r2SCAN gives the (0001) facet of As2 Pd5 Pt3 Te14 [P$\bar{3}$m1] (slab: large) an adsorption energy of H by r2SCAN of -0.32 eV, an adsorption energy of S by r2SCAN of 0.03 eV and an adsorption energy of H less that of S by r2SCAN of -0.35 eV.
r²SCAN+U gives Li2 Mn1 O4 Sn1 [P4$_{1}$] a volume of 10 Å³/atom.
r2SCAN gives Ba2 Cl2 H5 K1 Li2 [I4/mmm] a bulk modulus of 30 GPa.
r²SCAN+rVV10 predicts that Hf4Se7S [P3m1] has a bulk modulus of 35 GPa.
r2SCAN gives Be1 W2 [I4/mcm] a volume of 13 Å³/atom.
BEEF-vdW, on RPBE's structures predicts that the (010) surface of Nb4O5 [Cmmm] (slab: large) has an adsorption energy of H by BEEF-vdW of 0.15 eV.
r2SCAN gives the (101) facet of Bi1 Cu4 Na2 O8 [Ibam] (slab: large) an adsorption energy of O by r2SCAN of 3.17 eV, an adsorption energy of OOH by r2SCAN of 3.78 eV and an adsorption energy of O less that of OOH by r2SCAN of -0.60 eV.
r2SCAN predicts that the (100) facet of I5 Ir1 Sn1 [P2$_{1}$] has a surface energy of 0.0 J/m2.
r2SCAN gives Pt2FeGa [P21] a bulk modulus of 198 GPa.
r²SCAN+U gives Fe2 O16 Se4 Zn1 [P$\bar{1}$] a volume of 17 Å³/atom.
r²SCAN+rVV10 gives Ag1 O13 Ta3 V2 [C2] a volume of 12 Å³/atom.
r2SCAN gives Al3 N16 W8 [R$\bar{3}$m] a volume of 10 Å³/atom.
r2SCAN predicts that Ni3 Pd1 [P4/mmm] has a shear modulus of 80 GPa and a Young's modulus of 213 GPa.
r2SCAN predicts that Dy2 Ga2 O7 Zn1 [Pnnm] has a density of 7.25 g/cm³ and an energy above competing phases of 47 meV/atom.
r2SCAN predicts that the (20$\bar{2}$3) facet of Mo5 N3 [P6$_{3}$/mmc] has a surface energy of 2.8 J/m2.
r2SCAN gives As4 Ba1 Ca1 Cu3 Fe1 [Cmmm] a volume of 20 Å³/atom.